Simulation summary

MnCd2 in P4/mmm | DFT-LDA (remark: not the ground state) | near-Fermi-level density of states (DOS, window half-width ≈ 0.2 eV) 0.832 states/eV per atom | average electron speed at the Fermi level 4.152 10⁵ m/s | degree of spin polarisation around E_F -47.02 % | max. atomic spin moment m_s 3.129 Bohr magnetons
Sr2Pd3ZnGe4 in P-4m2, +1% uniaxial strain along [001] | HSE06 hybrid DFT | near-Fermi-level density of states (DOS, window half-width ≈ 0.2 eV) 0.371 states/eV per atom | E(ε) − E(0) 0.551 meV per atom | σ (uniaxial, tension positive) 0.655 GPa
chalcopyrite CuTlTe2 | TM | near-Fermi-level density of states (DOS, window half-width ≈ 0.2 eV) 0.101 states/eV per atom
Au4MnS4 in I-42m | r2SCAN+rVV10 | near-Fermi-level density of states (DOS, window half-width ≈ 0.2 eV) 0.487 states/eV per atom | degree of spin polarisation around E_F 33.24 % | max. atomic spin moment m_s 4.106 Bohr magnetons
Hf3S4SeTe in P3m1 | r2SCAN+D3(BJ) | near-Fermi-level density of states (DOS, window half-width ≈ 0.2 eV) 0.182 states/eV per atom
NbPt8 in I4/mmm | r2SCAN meta-GGA | near-Fermi-level density of states (DOS, window half-width ≈ 0.2 eV) 0.847 states/eV per atom
GdPtAl4Ge2 in R-3m | HSE06 hybrid DFT | near-Fermi-level density of states (DOS, window half-width ≈ 0.2 eV) 0.161 states/eV per atom | degree of spin polarisation around E_F 16.37 % | max. atomic spin moment m_s 7.117 Bohr magnetons
CrB-type ScSi in Cmcm, +2% biaxial strain in the (100) plane | DFT-LDA | near-Fermi-level density of states (DOS, window half-width ≈ 0.2 eV) 0.593 states/eV per atom | average electron speed at the Fermi level 3.883 10⁵ m/s
NiCuAl2 in P4/mmm | DFT (PBEsol) | near-Fermi-level density of states (DOS, window half-width ≈ 0.2 eV) 0.217 states/eV per atom | average electron speed at the Fermi level 9.116 10⁵ m/s | Hill shear modulus 70.39 GPa | Hill Young's modulus E_H 182.9 GPa | elastic stiffness coefficient c11 202.4 GPa | elastic stiffness coefficient c12 127.3 GPa
LaZn in Pm-3m | DFT-LDA | near-Fermi-level density of states (DOS, window half-width ≈ 0.2 eV) 0.980 states/eV per atom | average electron speed at the Fermi level 4.504 10⁵ m/s
V2AlC in R-3m | vdW-DF-cx | near-Fermi-level density of states (DOS, window half-width ≈ 0.2 eV) 0.843 states/eV per atom | average electron speed at the Fermi level 2.440 10⁵ m/s
WSn2S6 in C2/m, +2% uniaxial deformation along [010], cell otherwise fixed | r2SCAN+rVV10 | near-Fermi-level density of states (DOS, window half-width ≈ 0.2 eV) 0.426 states/eV per atom | E(ε) − E(0) 2.841 meV per atom | σ (uniaxial, tension positive) 2.244 GPa
MnIr4Al5 in P4/mmm | DFT-LDA | near-Fermi-level density of states (DOS, window half-width ≈ 0.2 eV) 0.322 states/eV per atom | degree of spin polarisation around E_F -60.56 % | max. atomic spin moment m_s 1.278 Bohr magnetons
CsCl-type CoSi, (001) in-plane biaxial strain of -4.5% | r2SCAN meta-GGA (remark: doubtful) | near-Fermi-level density of states (DOS, window half-width ≈ 0.2 eV) 0.381 states/eV per atom | average electron speed at the Fermi level 4.766 10⁵ m/s | E(ε) − E(0) 19.48 meV per atom
Mn2FePdNi2 in P3m1 | DFT-LDA | near-Fermi-level density of states (DOS, window half-width ≈ 0.2 eV) 1.174 states/eV per atom | degree of spin polarisation around E_F -24.71 % | max. atomic spin moment m_s 3.233 Bohr magnetons
CsTcI6 in R-3m | DFT-LDA | near-Fermi-level density of states (DOS, window half-width ≈ 0.2 eV) 1.609 states/eV per atom
Pd2Cd in P63/mmc | HSEsol | near-Fermi-level density of states (DOS, window half-width ≈ 0.2 eV) 0.205 states/eV per atom
Zr2TaTe6 in C2/m, +4.5% shear strain between [100] and [010] | DFT-LDA | near-Fermi-level density of states (DOS, window half-width ≈ 0.2 eV) 0.483 states/eV per atom
LaV2B2 in I4/mmm | OFR2 | near-Fermi-level density of states (DOS, window half-width ≈ 0.2 eV) 0.813 states/eV per atom
Cd2Sn2STe3 in P4/mmm, on the lattice of Pb2Sn2STe3 | DFT (PBEsol) | near-Fermi-level density of states (DOS, window half-width ≈ 0.2 eV) 0.234 states/eV per atom
Zr2NbSe3Te3 in P3m1 | rev-vdW-DF2 | near-Fermi-level density of states (DOS, window half-width ≈ 0.2 eV) 0.511 states/eV per atom
NCl in F-43m | DFT-LDA | near-Fermi-level density of states (DOS, window half-width ≈ 0.2 eV) 0.997 states/eV per atom | average electron speed at the Fermi level 3.528 10⁵ m/s
Mn5CoNi in R3m | r2SCAN meta-GGA | near-Fermi-level density of states (DOS, window half-width ≈ 0.2 eV) 1.344 states/eV per atom
TaCo4Al3 in P4/mmm | HSE06 hybrid DFT | near-Fermi-level density of states (DOS, window half-width ≈ 0.2 eV) 0.235 states/eV per atom